Simulation summary

We ran GGA-PBEsol on neutral antisite aluminum on the hafnium sublattice (Al_Hf) in Hf2CoAl3 (space group No. 194) (36-atom host supercell, chemical potentials taken from the elemental phases) and found that its formation enthalpy is 0.52 eV.
When a gold atom occupying a silver lattice site (Au_Ag) (4-fold site) in BaAg2BiP (space group No. 129) (1/16 substitution) is calculated with mBEEF (remark: doubtful: it includes the strain energy of another functional's geometry), the substitution energy is 0.03 eV.
When Be substituting for Sn in Cu3Sn (space group P63/mmc) (1 in 6) is calculated with GGA-PBEsol, the average DOS within approximately ±0.4 eV of the Fermi level is 0.291 states/eV per atom.
We ran EV93 on U2Ir2Tl (space group No. 127) and found that its average DOS within approximately ±0.4 eV of the Fermi level is 1.852 states/eV per atom, its spin polarisation near the Fermi level is 53.15 % and its maximum site-projected spin moment is 1.595 Bohr magnetons.
When a chlorine atom occupying a selenium lattice site (Cl_Se) (site 2 of 3) in a sheet of ordered MoS0.5Se1.5 (1/18 substitution) is calculated with HSE06 hybrid DFT (remark: doubtful: the k-mesh, or the interpolation on it, may be too coarse), the calculated widest gap in the density of states around E_F is 1.751 eV.
When AuNiBi2 (space group P-3m1) is calculated with r2SCAN meta-GGA, the average DOS within approximately ±0.2 eV of the Fermi level is 0.448 states/eV per atom and the average v_F is 6.418 10⁵ m/s.
We ran HSE06 hybrid DFT on BaGdS2 (space group No. 12) and found that its total magnetic moment per atom is 1.80 Bohr magnetons per atom.
When a (1 0 0)-oriented surface of In2AlNAs2 (space group No. 119) (film 4.0 angstroms in thickness) is calculated with HSE06 hybrid DFT, the calculated bandgap is 1.23 eV.
When a (11-20) surface slab of Pt7Ni2 (≈7-Å-thick layer, film plane {211} in the underlying cubic frame, outermost Pt exchanged for Au) is calculated with HSEsol (remark: doubtful), the electron work function is 5.16 eV.
When a magnesium atom occupying an indium lattice site (Mg_In) in rocksalt InN (1/16 substitution) is calculated with r2SCAN meta-GGA, the substitution energy is -1.00 eV.
We ran GGA-PBEsol on a (11-20)-oriented surface of BaIrNiZn (space group No. 160) (film 6.4 angstroms in thickness) (remark: doubtful: the cells may differ in a second way, such as a distortion that only some of them made, so their differences needn't come from the stated change) and found that its electron work function is 3.41 eV.
When a neutral Se vacancy (site 4 of 7) in Mg3Zn4Se7 (space group R3m) (42-atom cell) is calculated with r2SCAN meta-GGA, the average displacement of first-nearest-neighbor atoms away from the defect site is -0.055 Å and the greatest distance moved by any host atom is 0.884 Å.
We ran GGA-PBEsol on a (1 0 0)-oriented surface of Zr2AlSi2 (space group No. 71) (film 3.9 angstroms in thickness) and found that its surface energy γ is 1.91 J m⁻².
When a neutral Ag vacancy in RhAg2In (space group P4/mmm) (32-atom cell) is calculated with WC, the average DOS within approximately ±0.4 eV of the Fermi level is 0.309 states/eV per atom.
When VWMoGe6 (space group No. 42) is calculated with r2SCAN meta-GGA, the heat of formation is -0.03 eV per atom.
When a sheet of Sc2S3 (space group P-3m1) (2 layers) is calculated with rMS-RPBEl, the orientationally averaged effective hole mass (harmonic average) is 1.132 m_0.